{"formula": "tetragonal MgScTi4Co6", "sg": "No. 139", "xc": "MACE-MPA-0 (machine-learned potential)", "formation enthalpy [eV per atom]": -0.37}
{"formula": "tetragonal ordered Hg0.5Zn0.5Te", "sg": "No. 122", "xc": "DFT-PBEsol", "incompressibility [GPa]": 46}
{"formula": "orthorhombic ordered CdSe0.6Te0.4", "sg": "No. 44", "xc": "DFT (r2SCAN)", "hole conductivity effective mass (directional harmonic mean) [m_e]": 0.242}
{"formula": "rhombohedral Hf3TiVN5", "sg": "No. 160", "xc": "DFT (r2SCAN)", "near-Fermi-level density of states (DOS, window half-width ≈ 0.4 eV) [states/eV per atom]": 0.460}
{"formula": "trigonal RuIr2Si2 (10-11) surface", "sg": "No. 164", "case": "11.4 Å film", "xc": "OFR2", "remark": "doubtful: it includes the strain energy of another functional's geometry", "specific surface energy [J m-2]": 2.17}
{"formula": "NaLi3Au4Br8", "sg": "R-3m", "xc": "PBEsol+D3", "remark": "doubtful: it relaxed to a cell whose proportions differ from the given one's by over 8%", "computed band gap Eg [eV]": 2.02}
{"formula": "monoclinic HfZr2Ti3N6", "sg": "No. 10", "case": "carbon incorporated on the nitrogen sublattice (next to 4 Ti and 2 Zr), 1 in 12", "xc": "DFT-PBEsol", "near-Fermi-level density of states (DOS, window half-width ≈ 0.4 eV) [states/eV per atom]": 0.389}
{"formula": "Zr2CoSi2", "sg": "C2/m", "xc": "DFT (r2SCAN)", "smallest interatomic separation [angstrom]": 2.255}
{"formula": "Mg3ZnO4", "sg": "Imm2", "case": "(100) surface, 8.7 Å film", "xc": "vdW-DF-C09", "computed smallest valence-to-conduction band gap at the same k-point [eV]": 2.482}
{"formula": "cubic TaRhCu4", "sg": "No. 216", "case": "neutral rhodium-site vacancy, 24-atom cell", "xc": "DFT (r2SCAN)", "average outward breathing displacement of the defect's nearest neighbours [angstrom]": 0.002, "maximum displacement of a host atom from its unrelaxed position [angstrom]": 0.077}
{"formula": "orthorhombic BaCu2Si (100) surface", "sg": "No. 59", "case": "6.2 Å film", "xc": "GAM", "remark": "doubtful: it includes the strain energy of another functional's geometry", "specific surface energy [J m-2]": 0.78}
{"formula": "Al4Zr2C5", "sg": "C2/m", "case": "Sc substituting for Zr, 1 in 6", "xc": "DFT-PBEsol", "remark": "doubtful: it relaxed to a cell whose proportions differ from the given one's by over 8%", "ΔE_sub [eV]": 0.71}
{"formula": "cubic Zn2VO4", "sg": "No. 227", "xc": "DFT-PBEsol", "largest on-site spin moment [μB]": 0.962}
{"formula": "hexagonal HfNbRh6", "sg": "No. 187", "case": "gold incorporated on the rhodium sublattice (site 2 of 2), 1 in 18", "xc": "TM", "remark": "doubtful: it includes the strain energy of another functional's geometry", "ΔE_sub [eV]": 0.37}
{"formula": "rocksalt SnTe", "case": "palladium incorporated on the tin sublattice, 1 in 16", "xc": "PBEsol+DMFT", "largest lasting magnetic moment of any d shell in the paramagnetic regime [μB]": 0.057, "instantaneous d-shell moment (maximum over sites) [μB]": 0.511}
{"formula": "trigonal LaCuGa", "sg": "No. 157", "case": "palladium incorporated on the copper sublattice (next to 3 Ga and 6 La), 1 in 18", "xc": "DFT (r2SCAN)", "near-Fermi-level density of states (DOS, window half-width ≈ 0.4 eV) [states/eV per atom]": 0.531}
{"formula": "cubic ScIrCoGa (110) surface", "sg": "No. 216", "case": "10.7 Å film", "xc": "DFT-PBEsol", "remark": "doubtful", "spin polarization around the Fermi energy [%]": -16.78}
{"formula": "tetragonal ordered W0.75Mo0.25", "sg": "No. 139", "case": "neutral tungsten-site vacancy (site 3 of 3), 32-atom cell, W-rich", "xc": "DFT-PBEsol", "formation enthalpy [eV]": 3.59}
{"formula": "V2W", "sg": "Fd-3m", "case": "neutral W vacancy, 24-atom cell", "xc": "hybrid DFT (HSE06)", "near-Fermi-level density of states (DOS, window half-width ≈ 0.4 eV) [states/eV per atom]": 0.613}
{"formula": "InI2", "sg": "Pnna", "case": "(001) surface, 11.0 Å film", "xc": "hybrid DFT (HSE06)", "average nearest-neighbor distance [angstrom]": 2.845, "film thickness measured between the outermost atomic centers [angstrom]": 10.32, "smallest interatomic separation [angstrom]": 2.727}
{"formula": "MgHfAs2", "sg": "R-3m", "xc": "SevenNet-l3i5 (machine-learned potential)", "average volume per atom [Å³/atom]": 20.6}
{"formula": "Hf6GaP2", "sg": "P-62m", "xc": "DFT-PBEsol", "remark": "without LO-TO splitting", "highest Γ-point phonon frequency [cm-1]": 311}
{"formula": "cubic Ba2LiOsO6", "sg": "No. 225", "case": "neutral barium-site vacancy, 40-atom cell", "xc": "TM", "near-Fermi-level density of states (DOS, window half-width ≈ 0.4 eV) [states/eV per atom]": 0.420}
{"formula": "orthorhombic MgCo2O3", "sg": "No. 71", "xc": "DFT-PBEsol", "remark": "not the ground state", "formation enthalpy [eV per atom]": -1.27}